[r2SCAN] Ti4C2SbTe [P-6m2]: volume-normalised absorption cross-section of a small spherical particle in water over 400–700 nm = 17 μm²/μm³, volume-normalised absorption cross-section of a small spherical particle in water over 700–1350 nm = 5.5 μm²/μm³
[r2SCAN] La2PtAu3 [Pmm2]: volume-normalised absorption cross-section of a small spherical particle in water over 400–700 nm = 19 μm²/μm³, volume-normalised absorption cross-section of a small spherical particle in water over 700–1350 nm = 8.3 μm²/μm³
[r2SCAN] La7Zn3N2 [#65]: volume-normalised absorption cross-section of a small spherical particle in water over 400–700 nm = 26 μm²/μm³, volume-normalised absorption cross-section of a small spherical particle in water over 700–1350 nm = 5.5 μm²/μm³
[r2SCAN] ScZrAu2Zn2 [#164]: volume-normalised absorption cross-section of a small spherical particle in water over 400–700 nm = 18 μm²/μm³, volume-normalised absorption cross-section of a small spherical particle in water over 700–1350 nm = 6.3 μm²/μm³
[r2SCAN] Hf2CoCu [Fm-3m]: volume-normalised absorption cross-section of a small spherical particle in water over 400–700 nm = 16 μm²/μm³, volume-normalised absorption cross-section of a small spherical particle in water over 700–1350 nm = 6.7 μm²/μm³
[r2SCAN] Zr2SeS2 [C2/m]: volume-normalised absorption cross-section of a small spherical particle in water over 400–700 nm = 23 μm²/μm³, volume-normalised absorption cross-section of a small spherical particle in water over 700–1350 nm = 10 μm²/μm³
[r2SCAN] Y2MgPd2 [#71]: volume-normalised absorption cross-section of a small spherical particle in water over 400–700 nm = 28 μm²/μm³, volume-normalised absorption cross-section of a small spherical particle in water over 700–1350 nm = 5.7 μm²/μm³
[r2SCAN] Mg6Pd7Al16 [Fm-3m]: volume-normalised absorption cross-section of a small spherical particle in water over 400–700 nm = 14 μm²/μm³, volume-normalised absorption cross-section of a small spherical particle in water over 700–1350 nm = 3.4 μm²/μm³